Simulation summary

## YPd6Zn in P4/mmm
PBEsol results
ρ(300 K): 23.4 μΩ cm

## In₂AlGaSe₆ in P1, triclinic, at 8 GPa
r2SCAN results
unit-cell edge length a: 6.531 Å
b lattice parameter: 6.564 Å
lattice constant c: 6.575 Å
ρ: 5.713 g/cm³
nearest-neighbor distance averaged over all atoms: 2.368 Å
distance from aluminum to the closest atom in its first coordination shell: 2.285 Å

## K₂PdF₃Cl in Amm2, orthorhombic
r2SCAN results
unit-cell edge length a: 3.589 Å
b lattice parameter: 9.649 Å
lattice constant c: 7.982 Å
ρ: 3.329 g/cm³
nearest-neighbor distance averaged over all atoms: 2.226 Å

## TiAl₆ in C2/m, monoclinic
r2SCAN+SOC results
volume: 16.2 Å³/atom

## TiCu₂Ga in F-43m, cubic
r2SCAN results
min. optical phonon freq. at Γ (imag. as negative): 161.0 1/cm
electron-phonon coupling parameter: 0.417
conduction-electron mean free path at 300 K: 5.123 nm

## MgZn₂S₂Se in I-4m2, tetragonal, +0.75% shear strain between [110] and [001]
TASK results
calculated E_gap: 3.69 eV

## TaCr₂Mn in F-43m, cubic, -1.2% biaxial strain in the (111) plane
PBEsol results
min. optical phonon freq. at Γ (imag. as negative): 224.0 1/cm

## HfZrO4 in Pmn21
r2SCAN results
bulk elastic modulus: 249 GPa

## HgZn₃SeTe₃ in P3m1, trigonal
HSE06 results
formation energy per atom: -0.55 eV/atom

## Ca3Mg3Ge2O2 in Fmm2
HSE06 results
volume: 18.1 Å³/atom

## TaIrSi in F-43m, -0.75% biaxial strain in the (001) plane
HSE06 results
calculated E_gap: 1.20 eV

## BaScCuSe₃ in Cmcm, orthorhombic
r2SCAN results
formation energy per atom: -1.74 eV/atom